DFT results

C₁₇H₁₀N₅O₈Se₄ (space group #2) by rVV10 -> lowest zone-centre optic mode frequency (negative when imaginary) 22.81 cm-1
NaCaP (space group F-43m) by DFT (LDA) -> lowest zone-centre optic mode frequency (negative when imaginary) 206.9 cm-1, direction-averaged optical dielectric constant 6.128, orientationally averaged refractive index in the long-wavelength limit 2.475, ne − no 0.000
intermetallic CrAl₄ (space group #87) by DFT (r2SCAN) (remark: doubtful: it relaxed to a cell whose proportions differ from the given one's by over 8%) -> lowest zone-centre optic mode frequency (negative when imaginary) 212.2 cm-1
ordered Hg₀.₂₅Cd₀.₇₅Se₀.₅Te₀.₅ (space group #156) by PET-MAD-S 1.6+D3(BJ) (machine-learned potential) -> lowest zone-centre optic mode frequency (negative when imaginary) 21.62 cm-1
Li₄MnVAs₃O₁₂ (space group #1) by SOGGA -> lowest zone-centre optic mode frequency (negative when imaginary) 59.62 cm-1
Ga2Al2NP3 (space group Cm) by PET-OMat-S (machine-learned potential) -> lowest zone-centre optic mode frequency (negative when imaginary) 87.41 cm-1
MgIn2SnO6 (space group P-6m2) by MACE-MPA-0 (machine-learned potential) -> lowest zone-centre optic mode frequency (negative when imaginary) -26.90 cm-1
magnesium titanium sulfide Mg₆TiS₈ (space group #225) by SevenNet-l3i5 (machine-learned potential) -> lowest zone-centre optic mode frequency (negative when imaginary) 73.64 cm-1
K₂H₂Te (space group #15) by DFT-PBEsol -> lowest zone-centre optic mode frequency (negative when imaginary) -88.56 cm-1, direction-averaged optical dielectric constant 3.657, orientationally averaged refractive index in the long-wavelength limit 1.912
intermetallic Cd₂ScPd₃ (space group #123) by DFT-PBEsol -> lowest zone-centre optic mode frequency (negative when imaginary) 86.01 cm-1
palladium telluride PdTe (space group #225), +1.5% biaxial strain in the (001) plane by DFT (r2SCAN) -> lowest zone-centre optic mode frequency (negative when imaginary) 120.2 cm-1
trirutile ZnTa₂O₆ by MACE-MPA-0 (machine-learned potential) -> lowest zone-centre optic mode frequency (negative when imaginary) 41.17 cm-1